an optimally tuned hybrid (PBE-based, with a spin-orbit correction) gives palmierite-type strontium orthophosphate a calculated excess of the least direct gap over the band gap, by the optimally tuned hybrid of 0.17 eV.
an optimally tuned hybrid (PBE-based, with a spin-orbit correction) gives monoclinic strontium pyroborate (Sr2B2O5) in P2_1/c a calculated excess of the least direct gap over the band gap, by the optimally tuned hybrid of 0.00 eV.
an optimally tuned hybrid (PBE-based, with a spin-orbit correction) predicts that triclinic BiSc3Nb4P8O48S4 in P1 has a calculated excess of the least direct gap over the band gap, by the optimally tuned hybrid of 0.00 eV.
an optimally tuned hybrid (PBE-based, with a spin-orbit correction) gives beta-silver metavanadate in Cm a calculated excess of the least direct gap over the band gap, by the optimally tuned hybrid of 0.02 eV.
an optimally tuned hybrid (PBE-based, with a spin-orbit correction) gives monoclinic PaSbO5 in C2/c a calculated excess of the least direct gap over the band gap, by the optimally tuned hybrid of 0.14 eV.
an optimally tuned hybrid (PBE-based, with a spin-orbit correction) predicts that cubic lutetium stannate (Lu2Sn2O7) in Fd-3m has a calculated excess of the least direct gap over the band gap, by the optimally tuned hybrid of 0.00 eV.
an optimally tuned hybrid (PBE-based, with a spin-orbit correction) gives tetragonal Al2GeSe in I-42d a calculated excess of the least direct gap over the band gap, by the optimally tuned hybrid of 0.12 eV.
an optimally tuned hybrid (PBE-based, with a spin-orbit correction) gives rhombohedral SrZrB2O6 in R-3 a calculated excess of the least direct gap over the band gap, by the optimally tuned hybrid of 0.00 eV.